PBE predicts that YScInN<sub>3</sub> (space group I4mm) ((100) biaxial strain, ε = -1%) has a computed E<sub>g</sub>^dir of 0.638 eV. MS2 gives Ba<sub>3</sub>Mg<sub>2</sub>Ta<sub>3</sub>Sb<sub>10</sub> (space group Amm2) (remark: doubtful: it includes the strain energy of another functional's geometry) a ΔE<sub>f</sub> of -0.12 eV/atom.